* 4H-carborundum (space group P63mc, no. 186), Cl(C)-C(Si) associate, on the hexagonal site of C and the quasi-cubic site of Si, net spin 1 μB at charge 0 and 0 μB at charge -1: DD-r2SCAN + one-dimensional multiphonon theory with HSE06 coupling (remark: the same atoms are lower as another defect; depends on the cell's size; such values missed their lab check badly, and real capture can be far faster) direct nonradiative multiphonon electron capture cross section at T = 300 K, initial charge state 0 3.3e-14 cm²